Calculated properties

β-Si₃N₄, phosphorus substitutional on silicon, q = 0, S = 1/2, approximately C1 symmetry by r²SCAN on HSE06 geometries (remark: this charge is never the stable one) -> net spin on all the N atoms 0.37 electrons, net spin on all the P atoms 0.38 electrons, net spin on all the Si atoms 0.25 electrons